As measured, AlP (F-43m) has a band gap of 2.45 eV (300 K). At the hybrid DFT (HSE06) level, 2H-aluminum phosphide shows a theoretical band gap Eg of 2.69 eV.